Calculated properties

Formula	Case	Theory	Remark	log10 of the relative uptake rate on Cu(111) versus HfO₂ at 150 °C
pristine Cu(111) compared to a-HfO₂ with a surface OH density of 6.7 per nm²	initial uptake of (cyclopentadienyl)trimethoxohafnium with no inhibitor, precursor at 10 Pa	transition-state theory on r²SCAN+rVV10 (no better than guessing on published processes)	this method missed its lab check on sticking probabilities; first steps on ideal surfaces, not a film's selectivity; one patch of a glass that a learned potential made; this approach missed its lab check on selectivity; uptake on HfO2 may be too high	-1.2